Simulation summary

Formula & Symmetry & System & Method & Computed band gap [eV] \\
\hline
SbGaAl₂N₄ & #156 & - & GGA-PBE & 0.00 \\
K₂MoCl₃Br₃ & #160 & -2.25% uniaxial strain along [0001] & GGA-PBE & 0.00 \\